With DFT-r2SCAN, we obtain for cleavage on the (10-11) plane of Hf [P63/mmc] (cut between atomic planes 2.02 Å apart) (remark: r2SCAN probably overstates the clean faces' magnetism) an unrelaxed E<sub>sep</sub> (opening δ = 1.4 Å) of 2.188 J/m², an unrelaxed E<sub>sep</sub> (opening δ = 1.9 Å) of 2.862 J/m², an unrelaxed E<sub>sep</sub> (opening δ = 2.6 Å) of 3.486 J/m², an unrelaxed E<sub>sep</sub> (opening δ = 3.6 Å) of 3.894 J/m² and an unrelaxed W<sub>sep</sub> at large separation of 4.056 J/m².
With DFT-r2SCAN, we obtain for cleavage on the (100) plane of Hf1 O2 [Pca2<sub>1</sub>, #29] (polar orthorhombic structure, axes b < c < a, cut between atomic planes 0.17 Å apart, with O outermost on both sides) an unrelaxed E<sub>sep</sub> (opening δ = 0.15 Å) of 0.190 J/m², an unrelaxed E<sub>sep</sub> (opening δ = 0.3 Å) of 0.638 J/m², an unrelaxed E<sub>sep</sub> (opening δ = 0.45 Å) of 1.201 J/m², an unrelaxed E<sub>sep</sub> (opening δ = 0.49 Å) of 1.358 J/m², an unrelaxed E<sub>sep</sub> (opening δ = 0.6 Å) of 1.786 J/m² and an unrelaxed E<sub>sep</sub> (opening δ = 0.8 Å) of 2.509 J/m².
Calculations on cleavage through a sheet of interstitial B in the (111) plane of Al [Fm-3m, #225] (3.63 B per nm² or 1 per 4 primitive cells of the plane, neutral cell, cut between atomic planes 2.30 Å apart) with DFT-r2SCAN yield an unrelaxed E<sub>sep</sub> (opening δ = 0.25 Å) of 0.137 J/m², an unrelaxed E<sub>sep</sub> (opening δ = 0.45 Å) of 0.394 J/m², an unrelaxed E<sub>sep</sub> (opening δ = 0.61 Å) of 0.632 J/m², an unrelaxed E<sub>sep</sub> (opening δ = 0.65 Å) of 0.692 J/m², an unrelaxed E<sub>sep</sub> (opening δ = 0.9 Å) of 1.057 J/m² and an unrelaxed E<sub>sep</sub> (opening δ = 1.4 Å) of 1.628 J/m².
Calculations on cleavage on the (100) plane of In1 P1 [F-43m, #216] (cut between atomic planes 1.48 Å apart, with P outermost on one side and In on the other) with DFT-r2SCAN (remark: may depend on the slab's thickness) yield an unrelaxed W<sub>sep</sub> at large separation of 3.592 J/m².
With DFT-r2SCAN, we obtain for cleavage through a sheet of Sc on Ti sites in the (100) plane of N1 Ti1 [Fm-3m, #225] (2.79 Sc per nm² or 1 per 4 primitive cells of the plane, neutral cell, cut between atomic planes 2.12 Å apart, with Ti and N outermost on both sides) an unrelaxed E<sub>sep</sub> (opening δ = 2.2 Å) of 3.177 J/m² and an unrelaxed W<sub>sep</sub> at large separation of 3.459 J/m².
Calculations on cleavage through a sheet of Sc on Cu sites in the (100) plane of Cu [Fm-3m, #225] (3.92 Sc per nm² or 1 per 4 primitive cells of the plane, neutral cell, cut between atomic planes 1.79 Å apart) with DFT-r2SCAN yield an unrelaxed E<sub>sep</sub> (opening δ = 0.25 Å) of 0.222 J/m², an unrelaxed E<sub>sep</sub> (opening δ = 0.45 Å) of 0.599 J/m², an unrelaxed E<sub>sep</sub> (opening δ = 0.65 Å) of 1.032 J/m², an unrelaxed E<sub>sep</sub> (opening δ = 0.9 Å) of 1.561 J/m², an unrelaxed E<sub>sep</sub> (opening δ = 1.4 Å) of 2.389 J/m² and an unrelaxed E<sub>sep</sub> (opening δ = 2.2 Å) of 3.065 J/m².